Calculated properties

Co3C2Se2O10 (C2/m), neutral Co-on-Se antisite, 34-atom cell / r2SCAN (remark: doubtful: the moment doesn't fit the electron count, so bands are partly filled on this k-mesh) / net spin moment of the cell: 21.5 μB / largest spin moment on one atom: 2.717 μB
InAl2BN4 (P-42m), neutral In vacancy, 32-atom cell / PBEsol / net spin moment of the cell: 3 μB / largest spin moment on one atom: 0.425 μB
monoclinic ordered In0.75Ga0.25As (Pm, no. 6), neutral native As interstitial (As_i), 32-site supercell / vdW-DF2 / net spin moment of the cell: 0.926 μB / largest spin moment on one atom: 0.192 μB
rocksalt barium oxide (Fm-3m, no. 225), substitutional Zr on the Ba site (Zr_Ba), 1/16 substitution / PBEsol (remark: doubtful) / net spin moment of the cell: 0.442 μB / largest spin moment on one atom: 0.008 μB